Calculated properties

## zinc-blende indium monophosphide, interstitial B (B_i)
DD-RSH-CAM results
distance from the B atom to its nearest neighbour, P (charge +3): 1.94 Å
distance from the B atom to its nearest neighbour, P (charge +1): 1.73 Å
distance from the B atom to its nearest neighbour, P (charge 0): 1.78 Å